{"formula": "ZnBeTe2", "sg": "P-4m2, tetragonal", "case": "+1.5% uniaxial deformation along [001], cell otherwise fixed", "xc": "PBEsol", "frequency of the lowest Γ-point optical mode (negative values denote imaginary frequencies) [cm^-1]": 72.50, "mean electronic dielectric constant ε∞": 8.315, "zero-frequency electronic refractive index (directional average)": 2.884}
{"formula": "Ga6AuLa", "sg": "P4/mmm, tetragonal", "case": "under biaxial strain of -2% in the (100) plane", "xc": "r²SCAN", "frequency of the lowest Γ-point optical mode (negative values denote imaginary frequencies) [cm^-1]": 46.34}
{"formula": "AlNaSe2", "sg": "C2, monoclinic", "xc": "PBEsol", "frequency of the lowest Γ-point optical mode (negative values denote imaginary frequencies) [cm^-1]": 50.08, "mean electronic dielectric constant ε∞": 3.029, "zero-frequency electronic refractive index (directional average)": 1.740}
{"formula": "L12 Ni3Ge", "sg": "Pm-3m", "xc": "rev-vdW-DF2", "frequency of the lowest Γ-point optical mode (negative values denote imaginary frequencies) [cm^-1]": 160.0}
{"formula": "Ba2GeI6", "sg": "R-3m, rhombohedral", "xc": "r2SCAN+D3(BJ)", "frequency of the lowest Γ-point optical mode (negative values denote imaginary frequencies) [cm^-1]": -81.93}
{"formula": "Ni3Ca2", "sg": "P-3m1, trigonal", "case": "using the Sr2Ni3 cell parameters", "xc": "r²SCAN", "frequency of the lowest Γ-point optical mode (negative values denote imaginary frequencies) [cm^-1]": 67.99}
{"formula": "ordered ZnGeP1.5As0.5", "sg": "C2, monoclinic", "xc": "r²SCAN", "frequency of the lowest Γ-point optical mode (negative values denote imaginary frequencies) [cm^-1]": 92.50, "mean electronic dielectric constant ε∞": 11.15, "zero-frequency electronic refractive index (directional average)": 3.340}
{"formula": "Ba2MgCdAu4Zn4", "sg": "C2/m", "case": "on the lattice of Ba2MgInAu4Zn4", "xc": "PBEsol", "frequency of the lowest Γ-point optical mode (negative values denote imaginary frequencies) [cm^-1]": 41.60}
{"formula": "BaMn2PAs", "sg": "I4mm", "xc": "SevenNet-0 (machine-learned potential)", "frequency of the lowest Γ-point optical mode (negative values denote imaginary frequencies) [cm^-1]": 75.35}
{"formula": "Mg4Pt3AuGa2", "sg": "C2", "case": "+1% biaxial strain in the (001) plane", "xc": "PET-OMAD-S (machine-learned potential)", "frequency of the lowest Γ-point optical mode (negative values denote imaginary frequencies) [cm^-1]": 50.13}
{"formula": "Heusler InPd2Mn", "xc": "MACE-MPA-0 (machine-learned potential)", "frequency of the lowest Γ-point optical mode (negative values denote imaginary frequencies) [cm^-1]": 111.4}
{"formula": "scheelite-type calcium molybdate", "case": "+1.5% strain applied along the [110] axis", "xc": "PET-OMAD-S (machine-learned potential)", "frequency of the lowest Γ-point optical mode (negative values denote imaginary frequencies) [cm^-1]": 106.0}
{"formula": "Ni3PtO6", "sg": "R3, rhombohedral", "case": "under biaxial strain of +3% in the (0001) plane", "xc": "MACE-MPA-0 (machine-learned potential)", "frequency of the lowest Γ-point optical mode (negative values denote imaginary frequencies) [cm^-1]": 150.3}
{"formula": "GeBi2Te4", "sg": "R-3m, rhombohedral", "case": "-3.6% strain applied along the [1-100] axis", "xc": "r2SCAN+rVV10", "frequency of the lowest Γ-point optical mode (negative values denote imaginary frequencies) [cm^-1]": 23.26}
{"formula": "Y4Sb2S3", "sg": "P-3m1, trigonal", "xc": "r2SCAN+D3(BJ)", "frequency of the lowest Γ-point optical mode (negative values denote imaginary frequencies) [cm^-1]": 37.18}
{"formula": "Cu2Pd", "sg": "C2/m, monoclinic", "xc": "MACE-MPA-0 (machine-learned potential)", "frequency of the lowest Γ-point optical mode (negative values denote imaginary frequencies) [cm^-1]": 100.3}